manganese chromium fluoride MnCrF7 (P21/c) by r2SCAN+U+rVV10 -> formation energy from the elements -2.70 eV per atom
calcium magnesium telluride CaMg4Te5 (I-4) by r2SCAN+rVV10 -> calculated VBM–CBM gap 3.14 eV
magnesium iron nickel antimonide MgFe3Ni4Sb4 (P-43m) by DFT (r2SCAN) -> mass per unit volume 7.47 g/cm³, decomposition energy ΔEd (compound minus competing phases) 72 meV per atom, cohesive energy Ec 3.87 eV per atom, DOS at EF 0.41 per eV per atom
calcium molybdenum oxide CaMoO3 (Pbcm) by r2SCAN+rVV10 -> mass per unit volume 5.17 g/cm³, decomposition energy ΔEd (compound minus competing phases) 43 meV per atom, cohesive energy Ec 6.00 eV per atom, DOS at EF 0.28 per eV per atom [measured: CaMoO3 (perovskite type, Pnma): density 5.171 g/cm³ (X-ray cell volume)]
Sn2OS3 (P-3) by r2SCAN+rVV10 -> mass per unit volume 4.60 g/cm³, decomposition energy ΔEd (compound minus competing phases) 66 meV per atom, cohesive energy Ec 3.98 eV per atom
lithium scandium silicide LiScSi (F-43m) by a learned potential, on a structure that the potential relaxed and DFT didn't -> volume of the MLFF-optimized structure without DFT optimization 20.32 Å³/atom, formation energy from a machine-learning potential on its own relaxed structure without DFT relaxation -0.393 eV per atom, energy relative to competing phases from a machine-learning potential, on a geometry optimized with the potential but not with DFT 181 meV per atom
potassium yttrium tin sulfide KYSn4S10 (C2/m) by hybrid DFT (HSE06) -> calculated VBM–CBM gap 2.38 eV
copper magnesium oxide Cu2Mg2O3 (Pmm2) by DFT (r2SCAN) -> average volume per atom 10.1 Å³/atom
Nb3Fe8Zn intermetallic (P3m1), double counting: fixed, bands: pbesol, kelvin: 600 by PBEsol+DMFT at 600 K with a fixed double counting, paramagnetic -> PM-state E_gap (DMFT) 0.0 eV, mass enhancement m*/m from DFT+DMFT 1.70, γ_DMFT per f.u. 81.8 mJ/(mol K²), maximum persistent local moment μ_loc (one Cartesian component, paramagnetic DMFT) 0.65 μB, largest DMFT instantaneous local moment m_inst along the spin quantisation axis 1.89 μB
gold gallium titanium sulfide AuGaTiS4 (Imma) by r2SCAN+rVV10 -> mass per unit volume 5.32 g/cm³, decomposition energy ΔEd (compound minus competing phases) 198 meV per atom, cohesive energy Ec 4.19 eV per atom, DOS at EF 0.42 per eV per atom
MoMn intermetallic (Pm-3m) by DFT (r2SCAN) -> compression modulus 151 GPa
Y2Mg2RhIr4Zn3 (Pm) by DFT (r2SCAN) -> calculated VBM–CBM gap 0.00 eV